YN2 in C2/c, no. 15
functional: GAM
V/N: 13.1 A^3/atom

cesium tetrafluoroaurate in Immm, no. 71
functional: r2SCAN+D3(BJ)-ATM
E_f: -1.98 eV/atom